Relaxed structures from a DFT study of the gas-phase ligand exchange WH2Cl3 + AlH3 → WH3Cl2 + AlH2Cl

They can include metastable forms and fragments. Learned potentials proposed many of the starting structures.

A free molecule (3 Cl, 2 H and 1 W atoms, doublet), relaxed in ωB97X-D3(BJ):
6
pbc="F F F"
W 0.084 0.134 -0.117
Cl 1.125 -1.202 -1.632
Cl 1.534 1.28 1.139
Cl -1.586 1.302 -1.036
H -0.868 -0.12 1.229
H -0.287 -1.394 0.417

A free molecule (2 Cl, 3 H and 1 W atoms, doublet), relaxed in ωB97X-D3(BJ):
6
pbc="F F F"
W -0.003 0.159 -0.019
Cl -1.514 1.412 1.053
Cl 1.46 1.184 -1.363
H 0.948 -0.468 1.212
H -0.923 -0.777 -1.062
H 0.032 -1.511 0.179

The products' complex (1 Al, 3 Cl, 5 H and 1 W atoms, doublet), relaxed in ωB97X-V:
10
pbc="F F F"
W -1.147 -0.457 -0.044
Cl -3.092 -1.58 0.149
Cl 2.122 2.108 1.494
Cl 0.426 -1.003 1.728
H -1.72 1.112 -0.214
H -1.033 0.037 -1.634
Al 1.61 0.415 0.361
H 0.044 -1.138 -1.015
H 2.682 -0.34 -0.491
H 0.108 0.845 -0.333

The reactants' complex (1 Al, 3 Cl, 5 H and 1 W atoms, doublet), relaxed in ωB97X-D3(BJ):
10
pbc="F F F"
W 0.352 0.023 -1.041
Cl -1.832 -0.343 -1.576
Cl 1.398 -1.447 -2.405
Cl 1.463 1.917 -1.575
H 0.004 -1.153 0.233
H 1.371 0.095 0.3
Al -0.607 -0.016 1.491
H -2.128 -0.362 1.713
H 0.441 0.159 2.653
H -0.462 1.127 0.205
